First-principles data

Q: What does HSE06 give for monoclinic AgLiO4Rb2Th (space group Cm)?
A: The average distance between Li and its 4 nearest neighbours is 2.103 Å and the average distance between Ag and its 4 nearest neighbours is 2.409 Å.

Task: estimate the r²SCAN result for Na2LiVS2Se2 (space group P2).
Answer: average distance between Li and its 4 nearest neighbours 2.497 Å and average distance between Na and its 4 nearest neighbours 2.848 Å

Task: estimate the r²SCAN result for orthorhombic Cs2K2LiNa3Te4 (space group Fmm2).
Answer: average distance between Li and its 4 nearest neighbours 3.007 Å